{"formula": "Si: the Si(001) surface with 2 F added, structure 4ecd0e", "xc": "DFT-r2SCAN", "energy relative to the starting structure [eV]": -0.28}
{"formula": "HfO2: monoclinic HfO2 with 1 Al added, and 1 Hf and 2 O removed, in charge state +1, structure d1b8ed", "xc": "PBEsol", "energy relative to the starting structure [eV]": -0.28}